First-principles data

## PtAuAl4 (space group P4/mmm, no. 123)
optB88-vdW results
remark: doubtful: the k-mesh, or the interpolation on it, may be too coarse
maximum zone-centre phonon frequency ω_max of the modelled cell: 320.4 cm⁻¹

## cubic antiperovskite Sr3GeO (space group Pm-3m, no. 221)
MACE-MPA-0+D3(BJ) (machine-learned potential) results
maximum zone-centre phonon frequency ω_max of the modelled cell: 344.2 cm⁻¹

## Zn3CdO2SeS (space group P1)
r2SCAN results
maximum zone-centre phonon frequency ω_max of the modelled cell: 466.9 cm⁻¹
ΔH_mix relative to Zn3CdO2S2 (C2) and Zn3CdO2Se2 (C2): 4.085 meV/atom

## ordered In0.25Al0.75P (space group Pmm2, no. 25)
PBEsol results
maximum zone-centre phonon frequency ω_max of the modelled cell: 437.6 cm⁻¹

## CuInTeS (space group Cc)
LDA results
maximum zone-centre phonon frequency ω_max of the modelled cell: 309.4 cm⁻¹
ΔH_mix relative to CuInS2 (I-42d) and CuInTe2 (I-42d): 21.06 meV/atom

## BeCd3Te2Se2 (space group Cmm2)
r2SCAN results
maximum zone-centre phonon frequency ω_max of the modelled cell: 403.2 cm⁻¹
ΔH_mix relative to BeCd3Se4 (P-43m) and BeCd3Te4 (P-43m): 18.03 meV/atom

## Hf2H4SeS3 (space group Cm, no. 8)
rVV10 results
remark: doubtful: the cell may not be fully relaxed
maximum zone-centre phonon frequency ω_max of the modelled cell: 4277 cm⁻¹

## Fr2NaGaCl3F3 (space group Fmm2, no. 42)
PET-MAD-S 1.6 (machine-learned potential) results
maximum zone-centre phonon frequency ω_max of the modelled cell: 504.2 cm⁻¹

## ordered FrCs0.5Rb0.5PtH2 (space group Amm2, no. 38)
BEEF-vdW results
maximum zone-centre phonon frequency ω_max of the modelled cell: 1861 cm⁻¹
ΔH_mix relative to Fr3CsPt2H4 (Amm2) and CsRb3Pt2H4 (Amm2): 4.506 meV/atom

## GaIn4As3N2 (space group Imm2)
PBEsol results
maximum zone-centre phonon frequency ω_max of the modelled cell: 569.1 cm⁻¹
ΔH_mix relative to GaIn4N5 (Imm2) and GaIn4As5 (Imm2): 103.6 meV/atom

## InAl2GaP4 (space group Pmm2)
PBEsol results
maximum zone-centre phonon frequency ω_max of the modelled cell: 431.3 cm⁻¹
ΔH_mix relative to InGa3P4 (Pmm2) and InAl3P4 (Pmm2): 0.172 meV/atom

## Mg2NbAu3 (space group P4/mmm)
PET-OMat-S (machine-learned potential) results
maximum zone-centre phonon frequency ω_max of the modelled cell: 280.4 cm⁻¹

## Mg2NiO3 (space group Immm, no. 71), uniaxially strained by -1.5% along [100], zero transverse strain
MACE-MPA-0 (machine-learned potential) results
maximum zone-centre phonon frequency ω_max of the modelled cell: 524.8 cm⁻¹
elastic strain energy: 2.141 meV/atom
σ (uniaxial, tension positive): -4.790 GPa

## NaSr2InI2Br4 (space group P1, no. 1)
r2SCAN results
maximum zone-centre phonon frequency ω_max of the modelled cell: 143.8 cm⁻¹
ΔH_mix relative to NaSr2InBr6 (R3) and NaSr2InI6 (R3): 5.868 meV/atom

## CsAg2Cl2I (space group P2_1/m, no. 11)
PBEsol results
maximum zone-centre phonon frequency ω_max of the modelled cell: 219.0 cm⁻¹

## ordered BeZnTe0.5Se1.5 (space group C2, no. 5)
HSE06 results
maximum zone-centre phonon frequency ω_max of the modelled cell: 505.1 cm⁻¹
ΔH_mix relative to BeZnTe2 (I-42d) and BeZnSe2 (I-42d): 19.02 meV/atom